polar Pca2₁ phase of Hf0.5Zr0.5O2 doped with N on 3.12% of anion sites and compensated by vacancies on 1.56% of O sites, single-domain (111) epitaxial film at -2% in-plane biaxial strain, single Hf16Zr16O61N2 SQS, 1 ∥ long axis, 3 ∥ polarization defined relative to the fluorite phase by r2SCAN+rVV10 (remark: not checked against measurements) → elastic constant C11 430 GPa, elastic constant C22 414 GPa, elastic constant C33 412 GPa, elastic constant C23 145 GPa, elastic constant C13 141 GPa, elastic constant C12 181 GPa
wurtzite-structure ZnS with 33.3% of its cation sites occupied by Ca, fully relaxed, single Zn32Ca16S48 SQS, single domain by r²SCAN (remark: not checked against measurements) → elastic constant C11 72 GPa, elastic constant C12 44 GPa, elastic constant C13 38 GPa, elastic constant C33 65 GPa, elastic constant C44 16 GPa
polar orthorhombic (Pca21) ZrO2 with Nd on 6.25% of the cation sites and compensating vacancies on 1.56% of the O sites, (111) film at +2% biaxial strain, one quasi-random Zr30Nd2O63 cell, single domain, axis 1 the long one and 3 along the polarization as counted from fluorite by r2SCAN+rVV10 (remark: not checked against measurements) → elastic constant C11 274 GPa, elastic constant C22 340 GPa, elastic constant C33 344 GPa, elastic constant C23 104 GPa, elastic constant C13 75 GPa, elastic constant C12 94 GPa
Be-Hf co-doped wurtzite GaN with 8.33% Be and 8.33% Hf on the cation sites, fully relaxed, single Ga40Be4Hf4N48 SQS, single domain by PBEsol (remark: not checked against measurements) → elastic constant C11 319 GPa, elastic constant C12 127 GPa, elastic constant C13 104 GPa, elastic constant C33 332 GPa, elastic constant C44 83 GPa
wurtzite-structure ZnS with 25% of its cation sites occupied by Mg, fully relaxed, single Zn36Mg12S48 SQS, single domain by HSE06 (remark: not checked against measurements) → elastic constant C11 112 GPa, elastic constant C12 54 GPa, elastic constant C13 44 GPa, elastic constant C33 126 GPa, elastic constant C44 26 GPa
charge-compensated Al/Gd co-doped polar orthorhombic HfO2 (Pca2_1) with Al on 6.25% and Gd on 6.25% of cation sites and vacancies on 3.12% of O sites, no applied stress, random alloy modelled by one Hf28Al2Gd2O62 SQS, single-domain, axis convention: 1 the longest axis, 3 parallel to P on the fluorite-referenced branch by r2SCAN+rVV10 (remark: not checked against measurements; the polar phase is strongly distorted) → elastic constant C11 277 GPa, elastic constant C22 409 GPa, elastic constant C33 400 GPa, elastic constant C23 131 GPa, elastic constant C13 84 GPa, elastic constant C12 115 GPa
ferroelectric orthorhombic HfO2 (space group Pca21) with 6.25% of the anion sites occupied by Se, zero stress, Hf32O60Se4 supercell, single domain, axis 1 ∥ long axis, axis 3 ∥ P (fluorite reference) by r2SCAN+rVV10 (remark: not checked against measurements) → elastic constant C11 348 GPa, elastic constant C22 314 GPa, elastic constant C33 323 GPa, elastic constant C23 134 GPa, elastic constant C13 110 GPa, elastic constant C12 189 GPa
Be-Si co-doped wurtzite GaN with 4.17% Be and 4.17% Si on the cation sites, fully relaxed, single Ga44Be2Si2N48 SQS, single domain by HSE06 (remark: not checked against measurements) → elastic constant C11 372 GPa, elastic constant C12 133 GPa, elastic constant C13 97 GPa, elastic constant C33 405 GPa, elastic constant C44 102 GPa
polar o-phase HfO2 (Pca2_1) doped with Ca on 3.12% of cation sites, with 1.56% of the O sites vacant for charge compensation and a further 1.56% vacant uncompensated, no applied stress, random alloy modelled by one Hf31CaO62 SQS, single-domain, axis convention: 1 the longest axis, 3 parallel to P on the fluorite-referenced branch by HSE06 (remark: not checked against measurements) → elastic constant C11 362 GPa, elastic constant C22 398 GPa, elastic constant C33 395 GPa, elastic constant C23 129 GPa, elastic constant C13 107 GPa, elastic constant C12 141 GPa
polar orthorhombic (Pca21) Hf0.5Zr0.5O2 with Ag on 6.25% of the cation sites and compensating vacancies on 4.69% of the O sites, no applied stress, random alloy modelled by one Hf15Zr15Ag2O61 SQS, single-domain, axis convention: 1 the longest axis, 3 parallel to P on the fluorite-referenced branch by HSE06 (remark: not checked against measurements) → elastic constant C11 266 GPa, elastic constant C22 370 GPa, elastic constant C33 385 GPa, elastic constant C23 130 GPa, elastic constant C13 100 GPa, elastic constant C12 129 GPa